Within r2SCAN+DMFT at 600 K with a fixed double counting, NaFe4N4 (space group #164) is found to have a relative DMFT spectral weight of the magnetic ions at the poorer gap edge (taken as 0 for no gap or a gap set by a wide band) of 0.00 %.
Na3ZnSn(PO4)3 (space group Cc) was studied in HSE06, where its formation energy per atom equals -2.18 eV/atom.
Mg2Hf3Ta2N8H2 (space group #166) (plane: (0 0 1), along: 1 0 0) was studied in r2SCAN, where its ideal shear strength on the (001) plane along the a axis equals 0.9 GPa and its γ at τ_max equals 2 %.
AgGa2ZrO6 (space group #15) was studied in r2SCAN, where its site magnetic moment (max.) equals 0.45 μB, its volume magnetization μ0M equals 0.00 T and its energy of the lowest non-ferromagnetic order relative to the ferromagnetic state equals -2 meV per magnetic atom.
Within PBEsol+DMFT at 600 K with a fixed double counting, paramagnetic, Sc2VCr2Ge4 (space group #62) (double counting: fixed, bands: pbesol, kelvin: 600) is found to have an Eg (DMFT, paramagnetic) of 0.0 eV, a DMFT quasiparticle mass enhancement m*/mb of 2.04, a DMFT-calculated electronic heat capacity coefficient per f.u. of 28.6 mJ/(mol K²), a maximum persistent local magnetic moment along one axis in the paramagnetic state (DMFT) of 1.26 μB and a highest DMFT-calculated instantaneous local moment along the quantization axis of 2.49 μB.
Within r2SCAN+rVV10, ZrO(C2O4) (space group Pnma) is found to have a mass density of 4.03 g/cm^3, a signed distance to the hull of all other phases (positive above) of 70 meV/atom and a cohesive energy of the solid of 6.59 eV/atom.
Fe3GaO6 (space group #33) was studied in HSE06, where its computed energy band gap equals 3.22 eV.
Mn4Fe3S7 (space group Pmmn) was studied in r2SCAN, where its formation energy per atom equals -0.76 eV/atom.
MnB3 (space group #187) (double counting: fixed, bands: pbesol, kelvin: 600) was studied in PBEsol+DMFT at 600 K with a fixed double counting, where its relative DMFT spectral weight of the magnetic ions at the poorer gap edge (taken as 0 for no gap or a gap set by a wide band) equals 0.00 % and its site-averaged persistent magnetic moment μ_Mn in DMFT equals 0.22 μB.
MgZn2FeSn2O8 (space group P2221) was studied in r2SCAN+U, where its computed smallest direct band-gap energy Eg,dir equals 0.71 eV.
C3Sb5As (space group #12) was studied in r2SCAN+rVV10, where its magnetization M equals 0.00 Bohr magnetons per atom.
InRhTiO5 (space group #2) was studied in r2SCAN+U, where its formation energy per atom equals -2.12 eV/atom.